Crystal; Symmetry; Theory; Result
rhombohedral CoNi3O4; No. 166; r²SCAN+U; "OH adsorption free energy 1.41 eV; η_OER 0.58 V; Gibbs free energy change for converting adsorbed OH to adsorbed O 1.81 eV; absolute deviation of ΔG_O − ΔG_OH from 1.6 eV 0.21 eV"
columbite-type NiV2O6; Pbcn; r²SCAN+U; "OH adsorption free energy 2.25 eV; η_OER 1.02 V; Gibbs free energy change for converting adsorbed OH to adsorbed O 2.11 eV"